hexagonal Co (No. 194), He in an interstitial site at an edge ⟨a⟩ dislocation on the basal plane, Burgers vector 1/3⟨11-20⟩, line along ⟨1-100⟩, glide plane (0001), one defect per 8.7 Å of line
functional: RPBE
shortest interatomic distance to He at the core: 1.73 Å
q_Löwdin(He) at the dislocation core: 0.09 e
Hirshfeld moment on the He atom at the dislocation core: 0.01 Bohr magnetons
distance r from the core center, most stable site: 4.3 Å
excess Voronoi cell volume at its preferred segregation site in the solute-free core: 3.1 %